AgBiCl<sub>6</sub>Cs in C2, no. 5 / r2SCAN+rVV10 shifted to the HSE06 gap / refractive index at 589 nm for light polarized at 36° to a: 1.66 / n (λ = 589 nm, E at 39° to c): 2.01 / refractive index at 589 nm for light polarized along b: 2.07
Bi<sub>4</sub>In<sub>2</sub>S<sub>9</sub> in P-3c1, no. 165 / r2SCAN shifted to the HSE06 gap + SOC / n<sub>⊥c</sub> (λ = 589 nm): 4.43 / index of refraction for c-polarized light (589 nm): 4.26
BrHISm in R3m, no. 160 / r2SCAN+rVV10 shifted to the HSE06 gap / n<sub>⊥c</sub> (λ = 589 nm): 2.32 / index of refraction for c-polarized light (589 nm): 2.24
K2BiInS4 in P2/m / r2SCAN+rVV10 shifted to the HSE06 gap / refractive index at 589 nm normal to the ab plane: 2.54 / refractive index at 589 nm for light polarized along b: 2.78 / refractive index along the a axis at 589 nm: 2.81